* NiCoFe10 (P-1, no. 2): PET-OMat-S (machine-learned potential) cell volume per atom 11.5 A^3/atom
* MnIr2Sn (Fm-3m), on the lattice of MnIr2Ga: r²SCAN net magnetization 1.25 μB/atom
* LiYBaS3 (P2_1/m, no. 11): HSE06 mean radius of the first coordination shell around the sulfur site 2.574 Å
* Sc6Sn2C (P-3m1): PBEsol formation energy -0.65 eV/atom